Calculated properties

an N vacancy near the interface of Si4O5N2 on Si(001), 2.1 Å into the amorphous Si4O5N2 from interface 1, at a site bonded to 3 Si
functional: HISS
remark: one site in one model; shallow levels aren't counted; the defect moves or rebonds away from this site; includes a wider rearrangement of the stack
equilibrium trap charge state with E_F at E_v of Si: 1 e
stable charge q with the Fermi energy at the bottom of the Si conduction band: -1 e

amorphous In-Ga-Zn oxide (In:Ga:Zn = 1:3:2), Ga atom (bonded to 4 O at 1.82 to 1.91 Å), defect-free, quenched sample 3
functional: DFT (r2SCAN)
remark: such values missed their lab check; a learned potential made the glass; the sign means little, as η is near 1
C_Q(⁷¹Ga): 18.8 MHz
quadrupolar asymmetry parameter η_Q: 1